Simulation summary

With hybrid DFT (HSE06), we obtain for ordered Ge0.125Si0.875 in R3m, rhombohedral a calculated E_gap of 1.08 eV.

With DFT (r2SCAN), we obtain for Ba2 Cl1 P1 in R-3m, rhombohedral a ΔH_f of -1.97 eV per atom.

With hybrid DFT (HSE06), we obtain for Mg2 Te3 Zn1 in Cc, monoclinic a calculated E_g (direct) of 2.93 eV.

With r2SCAN+rVV10, we obtain for Au3 K3 Sb2 in R-3m, rhombohedral a shear modulus G of 12 GPa and a Young's modulus of 31 GPa.

Calculations on BiMgO3 in R3 with hybrid DFT (HSE06) yield a calculated E_gap of 1.98 eV.

Calculations on Ge1 O6 Ti2 in Ibam, orthorhombic with r2SCAN+DMFT at 600 K yield a relative contribution of one type of magnetic ion to the states at the poorer band edge (DMFT) of 0.00 %.

Calculations on the (001) surface of Hf2ZrO in Cc with DFT (r2SCAN) yield a specific surface energy of 2.00 J/m2.

Calculations on Au1 In3 Sr1 in I4mm, tetragonal with the RPA on the bulk modulus (on r2SCAN's orbitals) yield a random phase approximation (RPA) bulk modulus B of 55 GPa.